Simulation summary

thallium lanthanum telluride (TlLaTe2) (P4/mmm); r²SCAN+rVV10; density: 7.61 g/cm³; energy above competing phases: 125 meV/atom; cohesive energy: 4.09 eV/atom; states at Fermi level: 0.09 per eV per atom
FeOCl·H2O (P2_1); r²SCAN+rVV10; density: 2.62 g/cm³; cohesive energy: 3.98 eV/atom
Li4Pd2SnSi (P-4m2); r²SCAN; density: 5.60 g/cm³; energy above competing phases: 3 meV/atom; cohesive energy: 3.36 eV/atom; states at Fermi level: 0.33 per eV per atom
europium bromide (EuBr2) (Pnma); r²SCAN+rVV10; density: 5.95 g/cm³; energy above competing phases: -244 meV/atom; cohesive energy: 4.11 eV/atom; vs observed: EuBr2 (P4/n): density = 5.44 g/cm³
calcium lanthanum nickel oxide (CaLa3Ni4O12) (P-42m); r²SCAN; density: 6.70 g/cm³; energy above competing phases: 19 meV/atom; cohesive energy: 5.66 eV/atom; states at Fermi level: 0.09 per eV per atom
TcNbPbKO6 (F-43m); HSE; density: 7.04 g/cm³
thallium platinum selenide (TlPt2Se3) (R-3m); r²SCAN+rVV10; density: 9.68 g/cm³; energy above competing phases: 11 meV/atom; cohesive energy: 4.27 eV/atom
Cu3O4 (P21/c); r²SCAN; density: 5.96 g/cm³; energy above competing phases: -4 meV/atom; cohesive energy: 3.96 eV/atom; states at Fermi level: 0.35 per eV per atom